LaRhPdP2 [P4/nmm, tetragonal] was studied in OFR2 (remark: doubtful: it includes the strain energy of another functional's geometry), where its formation energy from the elements equals -1.16 eV atom⁻¹. Within GAM, mercury at the aluminum position (Hg_Al) in Zr3AlC2 MAX phase (sublattice concentration 1/6) is found to have a ΔE_sub of 0.85 eV. A two-dimensional (2D) nanosheet of InSnCrF6 [P3, trigonal] (1L) was studied in r2SCAN+rVV10 (remark: doubtful), where its magnetization M equals 0.33 Bohr magnetons per atom. Within DFT (PBEsol), MnP-type rhodium monoarsenide is found to have a density of states N(E) averaged over approximately EF ± 0.2 eV of 0.484 states/eV per atom. Hafnium at the zirconium position (Hf_Zr) in Sc3ZrGe2C2 [P3m1, trigonal] (sublattice concentration 1/4) was studied in HSE06 hybrid DFT, where its ΔE_sub equals 0.00 eV. Hf4NbC2N3 [Cm, monoclinic] was studied in r2SCAN meta-GGA, where its volume per atom equals 11.8 Å³/atom. Within optPBE-vdW, Ba4SbI5 [C2/m, monoclinic] is found to have a calculated E_gap of 1.44 eV. Within DFT-LDA, scandium at the titanium position (Sc_Ti) in TiN (titanium(III) nitride) (with 12.5% scandium) is found to have a density of states N(E) averaged over approximately EF ± 0.4 eV of 0.387 states/eV per atom.